formula & symmetry & case & functional & result & experimental value \\
\hline
CrB-type NbB & Cmcm, #63 & - & r2SCAN+SOC & computed electronic band gap 0.0 eV & band gap 0 eV (B_f, a metal, no gap) \\
HfSi$_2$GeO$_8$ & Cmm2, #35 & at p = 1.5 GPa & r2SCAN meta-GGA & computed direct band gap 3.496 eV & - \\